Simulation summary

According to GGA-PBEsol, triclinic intermetallic Pd<sub>2</sub>Ga<sub>9</sub>Pb (P1, No. 1) (intermediate pair) has a shortest distance between the two Pb atoms of 4.338 Å.